Computed values

r2SCAN predicts that TiAgIn2 (P4/mmm) has a reflectance at a wavelength of 450 nm of 52 %, a reflectance at a wavelength of 550 nm of 51 %, a reflectance at a wavelength of 633 nm of 50 % and a reflectance at a wavelength of 650 nm of 50 %.
r2SCAN predicts that NaBa3Os2O9 (P63/mmc) has a reflectance at a wavelength of 450 nm of 16 %, a reflectance at a wavelength of 550 nm of 29 %, a reflectance at a wavelength of 633 nm of 21 % and a reflectance at a wavelength of 650 nm of 19 %.
r2SCAN gives Mg2Pt2ZnSi (Ibam) a reflectance at a wavelength of 450 nm of 63 %, a reflectance at a wavelength of 550 nm of 66 %, a reflectance at a wavelength of 633 nm of 68 % and a reflectance at a wavelength of 650 nm of 67 %.
r2SCAN predicts that PrCuGa3 (I4mm) has a reflectance at a wavelength of 450 nm of 58 %, a reflectance at a wavelength of 550 nm of 59 %, a reflectance at a wavelength of 633 nm of 61 % and a reflectance at a wavelength of 650 nm of 60 %.
r2SCAN gives Ti4IrPd (P4/mmm) a reflectance at a wavelength of 450 nm of 56 %, a reflectance at a wavelength of 550 nm of 60 %, a reflectance at a wavelength of 633 nm of 58 % and a reflectance at a wavelength of 650 nm of 58 %.
r2SCAN gives Mg2Ni3As (P63/mmc) a reflectance at a wavelength of 450 nm of 49 %, a reflectance at a wavelength of 550 nm of 51 %, a reflectance at a wavelength of 633 nm of 51 % and a reflectance at a wavelength of 650 nm of 51 %.
r2SCAN predicts that Sr2Au3Zn5 (Ibam) has a reflectance at a wavelength of 450 nm of 71 %, a reflectance at a wavelength of 550 nm of 71 %, a reflectance at a wavelength of 633 nm of 72 % and a reflectance at a wavelength of 650 nm of 73 %.
r2SCAN predicts that SrPdGa (P-6m2) has a reflectance at a wavelength of 450 nm of 56 %, a reflectance at a wavelength of 550 nm of 64 %, a reflectance at a wavelength of 633 nm of 61 % and a reflectance at a wavelength of 650 nm of 60 %.
r2SCAN gives AgZn2In (Cm) a reflectance at a wavelength of 450 nm of 79 %, a reflectance at a wavelength of 550 nm of 78 %, a reflectance at a wavelength of 633 nm of 78 % and a reflectance at a wavelength of 650 nm of 78 %.
r2SCAN predicts that Mg14AlSi (Amm2) has a reflectance at a wavelength of 450 nm of 87 %, a reflectance at a wavelength of 550 nm of 87 %, a reflectance at a wavelength of 633 nm of 87 % and a reflectance at a wavelength of 650 nm of 87 %.
r2SCAN predicts that SrPd2In2 (C2/m) has a reflectance at a wavelength of 450 nm of 49 %, a reflectance at a wavelength of 550 nm of 64 %, a reflectance at a wavelength of 633 nm of 69 % and a reflectance at a wavelength of 650 nm of 69 %.
r2SCAN gives Sr2ZnSi (Amm2) a reflectance at a wavelength of 450 nm of 39 %, a reflectance at a wavelength of 550 nm of 37 %, a reflectance at a wavelength of 633 nm of 43 % and a reflectance at a wavelength of 650 nm of 44 %.
r2SCAN predicts that Sc3Ir4Al8 (Fm-3m) has a reflectance at a wavelength of 450 nm of 42 %, a reflectance at a wavelength of 550 nm of 41 %, a reflectance at a wavelength of 633 nm of 41 % and a reflectance at a wavelength of 650 nm of 40 %.
r2SCAN predicts that In3Ga4 (I4/mmm) has a reflectance at a wavelength of 450 nm of 92 %, a reflectance at a wavelength of 550 nm of 92 %, a reflectance at a wavelength of 633 nm of 92 % and a reflectance at a wavelength of 650 nm of 92 %.
r2SCAN predicts that Ca2ZnGa (P4/mmm) has a reflectance at a wavelength of 450 nm of 62 %, a reflectance at a wavelength of 550 nm of 51 %, a reflectance at a wavelength of 633 nm of 58 % and a reflectance at a wavelength of 650 nm of 60 %.
r2SCAN predicts that Sm2Rh3Ge (R-3m) has a reflectance at a wavelength of 450 nm of 56 %, a reflectance at a wavelength of 550 nm of 57 %, a reflectance at a wavelength of 633 nm of 59 % and a reflectance at a wavelength of 650 nm of 59 %.
r2SCAN predicts that La3Zn8Ga3 (C2/m) has a reflectance at a wavelength of 450 nm of 61 %, a reflectance at a wavelength of 550 nm of 63 %, a reflectance at a wavelength of 633 nm of 64 % and a reflectance at a wavelength of 650 nm of 64 %.
r2SCAN predicts that Sc3PS2 (Immm) has a reflectance at a wavelength of 450 nm of 21 %, a reflectance at a wavelength of 550 nm of 13 %, a reflectance at a wavelength of 633 nm of 20 % and a reflectance at a wavelength of 650 nm of 26 %.
r2SCAN predicts that Ca2AuGe (P4/mmm) has a reflectance at a wavelength of 450 nm of 46 %, a reflectance at a wavelength of 550 nm of 59 %, a reflectance at a wavelength of 633 nm of 72 % and a reflectance at a wavelength of 650 nm of 74 %.
r2SCAN predicts that ZrRuGa2 (P21/m) has a reflectance at a wavelength of 450 nm of 49 %, a reflectance at a wavelength of 550 nm of 51 %, a reflectance at a wavelength of 633 nm of 51 % and a reflectance at a wavelength of 650 nm of 51 %.
r2SCAN predicts that Sr2AgIn3Al4 (P-4m2) has a reflectance at a wavelength of 450 nm of 60 %, a reflectance at a wavelength of 550 nm of 58 %, a reflectance at a wavelength of 633 nm of 58 % and a reflectance at a wavelength of 650 nm of 58 %.
r2SCAN predicts that La3Ni4P4 (Immm) has a reflectance at a wavelength of 450 nm of 40 %, a reflectance at a wavelength of 550 nm of 43 %, a reflectance at a wavelength of 633 nm of 43 % and a reflectance at a wavelength of 650 nm of 45 %.
r2SCAN predicts that Sr2Au2In (C2/c) has a reflectance at a wavelength of 450 nm of 58 %, a reflectance at a wavelength of 550 nm of 62 %, a reflectance at a wavelength of 633 nm of 69 % and a reflectance at a wavelength of 650 nm of 69 %.
r2SCAN gives Ca2NiIrSn4 (Amm2) a reflectance at a wavelength of 450 nm of 48 %, a reflectance at a wavelength of 550 nm of 46 %, a reflectance at a wavelength of 633 nm of 49 % and a reflectance at a wavelength of 650 nm of 50 %.
r2SCAN gives Fe3Ni2 (R-3m) a reflectance at a wavelength of 450 nm of 56 %, a reflectance at a wavelength of 550 nm of 58 %, a reflectance at a wavelength of 633 nm of 60 % and a reflectance at a wavelength of 650 nm of 61 %.
r2SCAN predicts that Zr2InSb3 (P-4m2) has a reflectance at a wavelength of 450 nm of 50 %, a reflectance at a wavelength of 550 nm of 46 %, a reflectance at a wavelength of 633 nm of 43 % and a reflectance at a wavelength of 650 nm of 44 %.
r2SCAN gives Ta3Nb4Mo4 (C2/m) a reflectance at a wavelength of 450 nm of 57 %, a reflectance at a wavelength of 550 nm of 60 %, a reflectance at a wavelength of 633 nm of 62 % and a reflectance at a wavelength of 650 nm of 62 %.
r2SCAN gives TiIrZn3 (P21/m) a reflectance at a wavelength of 450 nm of 54 %, a reflectance at a wavelength of 550 nm of 56 %, a reflectance at a wavelength of 633 nm of 58 % and a reflectance at a wavelength of 650 nm of 58 %.
r2SCAN gives NbPd8 (I4/mmm) a reflectance at a wavelength of 450 nm of 66 %, a reflectance at a wavelength of 550 nm of 64 %, a reflectance at a wavelength of 633 nm of 63 % and a reflectance at a wavelength of 650 nm of 64 %.
r2SCAN predicts that La2Pd5Sn (I4mm) has a reflectance at a wavelength of 450 nm of 43 %, a reflectance at a wavelength of 550 nm of 49 %, a reflectance at a wavelength of 633 nm of 52 % and a reflectance at a wavelength of 650 nm of 54 %.
r2SCAN predicts that La2PdGe (P21/m) has a reflectance at a wavelength of 450 nm of 45 %, a reflectance at a wavelength of 550 nm of 48 %, a reflectance at a wavelength of 633 nm of 49 % and a reflectance at a wavelength of 650 nm of 49 %.
r2SCAN gives Y2Zr3Ir2 (C2/m) a reflectance at a wavelength of 450 nm of 47 %, a reflectance at a wavelength of 550 nm of 52 %, a reflectance at a wavelength of 633 nm of 53 % and a reflectance at a wavelength of 650 nm of 53 %.